- Cm$_{2}$TeS$_{2}$ [P$\bar{3}$m1]: r²SCAN+rVV10 shifted to the HSE06 gap static refractive index n(0) 2.76, high-frequency relative permittivity 7.61, index of refraction at 589 nm 3.03, long-wavelength birefringence 0.031, optical birefringence at 589 nm 0.055, lowest photon energy with direct absorption coefficient α$_{dir}$ ≥ 1 μm⁻¹ 2.72 eV
- lithium palladium protactinium sulfide LiPdPaS$_{3}$ [Cmcm]: r²SCAN+rVV10 shifted to the HSE06 gap static refractive index n(0) 2.94, high-frequency relative permittivity 8.62, index of refraction at 589 nm 4.02, long-wavelength birefringence 0.491, optical birefringence at 589 nm 1.322, lowest photon energy with direct absorption coefficient α$_{dir}$ ≥ 1 μm⁻¹ 2.04 eV
- rubidium potassium neptunium sulfide Rb$_{3}$K$_{2}$NpS$_{6}$ [C2/m]: r²SCAN+rVV10 shifted to the HSE06 gap static refractive index n(0) 2.17, high-frequency relative permittivity 4.72, index of refraction at 589 nm 2.61, long-wavelength birefringence 0.021, optical birefringence at 589 nm 0.047, lowest photon energy with direct absorption coefficient α$_{dir}$ ≥ 1 μm⁻¹ 2.32 eV
- NaCo(CO3)(SO4) [P1]: r²SCAN+U shifted to the HSE06 gap static refractive index n(0) 1.74, high-frequency relative permittivity 3.02, index of refraction at 589 nm 1.90, long-wavelength birefringence 0.384, optical birefringence at 589 nm 0.652, lowest photon energy with direct absorption coefficient α$_{dir}$ ≥ 1 μm⁻¹ 2.40 eV
- copper fluoride CuF$_{3}$ [R$\bar{3}$c]: r²SCAN shifted to the HSE06 gap static refractive index n(0) 2.01, high-frequency relative permittivity 4.06, index of refraction at 589 nm 2.15, long-wavelength birefringence 0.044, optical birefringence at 589 nm 0.056, constringence 9.1
- Ca$_{3}$Sb$_{2}$Te$_{2}$S$_{4}$ [R$\bar{3}$m]: r²SCAN+rVV10 shifted to the HSE06 gap static refractive index n(0) 3.21, high-frequency relative permittivity 10.3, index of refraction at 589 nm 4.00, long-wavelength birefringence 0.183, optical birefringence at 589 nm 0.669, lowest photon energy with direct absorption coefficient α$_{dir}$ ≥ 1 μm⁻¹ 1.76 eV
- Rb$_{4}$Nb$_{2}$Si$_{8}$O$_{23}$ [P$\bar{1}$]: r²SCAN shifted to the HSE06 gap static refractive index n(0) 1.63, high-frequency relative permittivity 2.67, index of refraction at 589 nm 1.65, long-wavelength birefringence 0.044, optical birefringence at 589 nm 0.047, constringence 51
- potassium sodium silver bromide KNa$_{2}$AgBr$_{4}$ [Cmcm]: r²SCAN+rVV10 shifted to the HSE06 gap static refractive index n(0) 1.75, high-frequency relative permittivity 3.06, index of refraction at 589 nm 1.78, long-wavelength birefringence 0.014, optical birefringence at 589 nm 0.014, constringence 30
- Mo(SO$_{4}$)$_{2}$ [P$\bar{1}$]: r²SCAN+U+rVV10 shifted to the HSE06 gap static refractive index n(0) 1.91, high-frequency relative permittivity 3.64, index of refraction at 589 nm 2.48, long-wavelength birefringence 0.426, optical birefringence at 589 nm 1.710, lowest photon energy with direct absorption coefficient α$_{dir}$ ≥ 1 μm⁻¹ 2.04 eV
- potassium iron oxide K$_{3}$FeO$_{3}$ [C2/m]: r²SCAN+U shifted to the HSE06 gap static refractive index n(0) 1.72, high-frequency relative permittivity 2.97, index of refraction at 589 nm 1.76, long-wavelength birefringence 0.097, optical birefringence at 589 nm 0.115, constringence 23
- Pb$_{3}$O(BO$_{3}$)F [Pbcm]: r²SCAN+rVV10 shifted to the HSE06 gap static refractive index n(0) 2.14, high-frequency relative permittivity 4.57, index of refraction at 589 nm 2.22, long-wavelength birefringence 0.071, optical birefringence at 589 nm 0.077, constringence 19
- SrIn2Te2Se2 [Cccm]: r²SCAN+rVV10 shifted to the HSE06 gap static refractive index n(0) 2.65, high-frequency relative permittivity 7.00, index of refraction at 589 nm 2.95, long-wavelength birefringence 0.360, optical birefringence at 589 nm 0.513, lowest photon energy with direct absorption coefficient α$_{dir}$ ≥ 1 μm⁻¹ 2.69 eV